Calculated properties

At the DFT (r2SCAN) level, a neutral vacancy on the In sublattice (site 3 of 3) in CoIn6 (space group P4/mmm, No. 123) (28-atom cell) shows an electronic density of states near the Fermi level (within about 0.4 eV) of 0.534 states/eV per atom.

According to DFT (PBEsol), Cu2CdSnBi2 (space group P-4m2) (remark: doubtful) has an electronic density of states near the Fermi level (within about 0.4 eV) of 0.354 states/eV per atom and an energy relative to the composition-weighted average of CuSnBi and CuCdBi in their F-43m forms of 10.47 meV atom⁻¹.

At the r2SCAN-L level, a Cd-for-Pd substitution (next to 6 Al and 7 Pd) in Pd5Al3 (space group Pbam, No. 55) (5% Cd) shows an electronic density of states near the Fermi level (within about 0.4 eV) of 0.348 states/eV per atom.

According to DFT (r2SCAN), YbCu4Al8 (space group Immm) (remark: doubtful) has an electronic density of states near the Fermi level (within about 0.4 eV) of 0.496 states/eV per atom.

According to DFT (PBEsol), a Ni-for-Co substitution in V2Mn3CoSi2 (space group R3m, No. 160) (1 in 4) has an electronic density of states near the Fermi level (within about 0.4 eV) of 0.601 states/eV per atom.

At the rVV10 level, Nb substituting for Hf in Hf2Zr7 (space group P-62m) (1 in 6) shows an electronic density of states near the Fermi level (within about 0.4 eV) of 1.205 states/eV per atom.

At the r2SCAN+D3(BJ) level, a W-for-Sn substitution in A15 Nb3Sn (1 in 8) shows an electronic density of states near the Fermi level (within about 0.4 eV) of 0.964 states/eV per atom.

At the hybrid DFT (HSE06) level, FeNi3B2 (space group C2) shows an electronic density of states near the Fermi level (within about 0.4 eV) of 0.298 states/eV per atom, a degree of spin polarisation around E_F of -24.62 % and a maximum site-projected spin moment of 2.920 Bohr magnetons.